Calculated properties

Within DFT (r2SCAN), intermetallic Ca3Y in #187 is found to have an intraband plasma frequency of 1.57 eV, a v_F,rms of 2.72 ×10⁵ m/s, a ρλ of 58.2 ×10⁻¹⁶ Ω m², a min. plasma freq. of 1.05 eV, a largest principal plasma frequency of 1.77 eV and a ρλ along the most favorable axis of 46.0 ×10⁻¹⁶ Ω m². HfZr2IrAg2Al3 in #38 was studied in DFT (r2SCAN), where its L* value equals 74, its a* equals 0.00, its CIE 1976 b* coordinate equals -1 and its C* (CIELAB color) equals 1. CsCrP2O2Se5 in P1 was studied in r2SCAN+rVV10, where its hole effective mass m_h* at 11° from the (100) normal equals 2.6 m_e and its effective mass of holes at 2° to the b-axis equals 7.1 m_e. NaTlNiCl6 in P-31c was studied in hybrid DFT (HSE06), where its theoretical minimum vertical gap between the valence and conduction bands equals 3.51 eV and its theoretical band gap including spin-orbit coupling equals 3.50 eV. Ca6PtAu in Amm2 was studied in DFT (r2SCAN), where its nearest-neighbour bond length d(Ca–Pt) equals 2.93 Å and its nearest-neighbour bond length d(Ca–Au) equals 3.04 Å. the molybdenum nickel phosphide Mo2Ni3P in #194 was studied in DFT (r2SCAN), where its net magnetization equals 0.20 T and its degree of spin polarisation at the Fermi energy equals -35 %. Within DFT (r2SCAN), CaMg3Pt in P21/m is found to have an imaginary part of the interband dielectric function at 0.5 eV of 94, an imaginary part of the interband dielectric function at 0.75 eV of 70, an imaginary part of the interband dielectric function at 1 eV of 36, an imaginary part of the interband dielectric function at 1.25 eV of 24, an imaginary part of the interband dielectric function at 1.5 eV of 15 and an imaginary part of the interband dielectric function at 2 eV of 9.3. Within r2SCAN+rVV10, the lithium thallium strontium chloride LiTlSrCl4 in #11 is found to have a ΔE_f of -2.2 eV per atom. Within r2SCAN+SOC, C13H22O2 in #4 is found to have a spin-splitting energy ΔE (VB) of 0.00 meV and a magnitude of the conduction-band spin splitting of 0.00 meV. the potassium hafnium chloride K2HfCl8 in #12 was studied in r2SCAN+rVV10, where its m_h* at 13° from [101] equals 4.8 m_e, its hole mass along the b-axis equals 8.4 m_e and its m_h* at 14° from [10−1] equals 30 m_e. the radium silver oxide Ra2AgO3 in #71 was studied in DFT (r2SCAN), where its wavelength of the reflectance dip equals 460 nm and its reflectance at the dip equals 14 %. the iron molybdenum selenide FeMo6Se8 in #1 was studied in DFT (r2SCAN), where its mean atomic volume equals 21 A^3/atom. intermetallic La2MgNi4Ga3 in #115 was studied in DFT (r2SCAN), where its orbital-resolved DOS at E_F for La 5d (eV⁻¹ per La atom) equals 0.85, its orbital-resolved DOS at E_F for La 4f (eV⁻¹ per La atom) equals 0.098, its orbital-resolved DOS at E_F for Ni 3d (eV⁻¹ per Ni atom) equals 0.59, its orbital-resolved DOS at E_F for Ga 4s (eV⁻¹ per Ga atom) equals 0.056 and its orbital-resolved DOS at E_F for Ga 4p (eV⁻¹ per Ga atom) equals 0.69. Within DFT (r2SCAN), intermetallic MgZr2Rh2 in #127 is found to have an unscreened Drude ħω_p of 3.49 eV, a lowest principal unscreened plasma frequency of 2.83 eV, an energy of the lowest plasmon mode of 12.76 eV, a solar absorptivity of the opaque material of 44 %, a daylight transmission at 10 nm thickness of 23 % and a hyperbolic bandwidth of 0.00 eV. Within r2SCAN+rVV10, Ba2SeS in I41/amd is found to have an effective mass of electrons in the (001) plane of 0.41 m_e and a c-axis electron effective mass of 0.48 m_e. Bi2IrSe4Cl in #12 was studied in r2SCAN+rVV10, where its ΔE_f equals -0.5 eV per atom. the lanthanum cobalt copper arsenide La2CoCu3As4 in #115 was studied in DFT (r2SCAN), where its average Bader charge of La equals 1.58 e, its average Bader charge of Co equals 0.01 e, its average Bader charge of Cu equals 0.02 e and its average Bader charge of As equals -0.81 e. Within DFT (r2SCAN), C15 LaRu2 is found to have a ΔE_f of -0.1 eV per atom. CaBi6O4(AsO4)4 in P-1 was studied in r2SCAN shifted to the HSE06 gap+SOC, where its n (λ = 589 nm, E at 23° to b) equals 2.14, its RI at 589 nm (vibration direction 63° from a) equals 2.18 and its 589 nm refractive index for polarization 37° off the c-axis equals 2.20. intermetallic Sr3Pd2Ga4 in #12 was studied in DFT (r2SCAN), where its hyperbolic bandwidth equals 0.00 eV and its avg. Im ε_inter for λ from 800 to 2500 nm equals 32. K5BrCl4 in #166 was studied in r2SCAN+rVV10 shifted to the HSE06 gap, where its refractive index in the long-wavelength limit equals 1.56, its electronic part of the relative permittivity (ε_el) equals 2.44, its index of refraction at 589 nm equals 1.58, its double refraction at long wavelengths equals 0.001, its double refraction for 589 nm light equals 0.001 and its V-number equals 47. the tantalum copper nitride Ta4Cu2N in #227 was studied in DFT (r2SCAN), where its nearest-neighbour bond length d(Ta–N) equals 2.18 Å and its nearest-neighbour bond length d(Ta–Cu) equals 2.52 Å. Within DFT (r2SCAN), intermetallic Fe2RhPd2 in #12 is found to have a ΔE_f of -0.1 eV per atom. Within hybrid DFT (HSE06), the calcium gold bismuth oxide Ca4AuBiO in #107 is found to have a theoretical band gap including spin-orbit coupling of 0.00 eV. Within DFT (r2SCAN), FeCo3Ga2 in P-3m1 is found to have a bulk elastic modulus of 188 GPa. the lithium rhenium hydride Li3ReH8 in #121 was studied in hybrid DFT (HSE06), where its theoretical bandgap equals 3.9 eV. YOF in #70 was studied in DFT (r2SCAN), where its average Bader charge of Y equals 2.29 e, its average Bader charge of O equals -1.45 e and its average Bader charge of F equals -0.84 e. Within r2SCAN shifted to the HSE06 gap, NaZnPO4 in #82 is found to have an ordinary-ray index of refraction at a wavelength of 589 nm of 1.55 and a c-axis refractive index at 589 nm of 1.54. Within DFT (r2SCAN), intermetallic CaAg4Zn in #51 is found to have a Re ε_r at 633 nm wavelength of -18 and an imaginary part of the dielectric constant at a wavelength of 633 nm of 9.2. Within r2SCAN+U+rVV10, Fe2InI6Cl2 in #1 is found to have an electron mass parallel to the b-axis of 1.6 m_e and a conduction-band effective mass 3° off the bc-plane normal of 44 m_e. Within r2SCAN+U, Li4Fe3Cr3Sn2O16 in #1 is found to have an average Bader volume of Li of 3.0 Å3, an average Bader volume of Fe of 7.5 Å3, an average Bader volume of Cr of 7.2 Å3, an average Bader volume of Sn of 10.2 Å3 and an average Bader volume of O of 13.3 Å3. BaMn2Ge2 in I4/mmm was studied in DFT (r2SCAN), where its Mn quadrupolar coupling constant C_Q (absolute value) equals 10.6 MHz, its Mn NQR frequency ν_NQR (highest line) equals 3.17 MHz, its principal component of the electric field gradient at the germanium site equals 14.4 ×10²¹ V/m², its η_Q(Ge) equals 0.00, its Ge quadrupolar coupling constant C_Q (absolute value) equals 68.1 MHz and its Ge NQR frequency ν_NQR (highest line) equals 11.4 MHz.